DFT results

We ran r²SCAN+rVV10 on a free-standing (010) film of 6 cation layers cut from antipolar orthorhombic (Pbca) Hf0.5Zr0.5O2 (indexed on a 10.0 × 5.2 × 5.1 Å cell, Hf and Zr in alternate planes, with 5 H2O taken up on each face per 51 Å² cell) (remark: this method missed its lab check; the bare film is only metastable) and found that its average adsorption energy E_ads per H₂O molecule, referenced to the clean slab (negative if favourable) is -1.499 eV.

We ran r²SCAN on r²SCAN+rVV10 geometries on a Pca2_1 ZrO₂ (101) slab in vacuum (4 cation layers) (polar c axis, F⁻ adsorption on the positive face and F-for-O substitution on the negative face, 1 of each per 37 Å² surface cell) (remark: not checked against measurements; the bare film is only metastable) and found that its reaction energy ΔEr of the bare film with HF, releasing H₂O, per pair of charges placed on the faces (negative if exothermic) is -3.461 eV.